Crystal, Symmetry, Functional, V/N [Å^3/atom]
monoclinic Na4K2Cs2Te3Se, Pm, r²SCAN, 36.6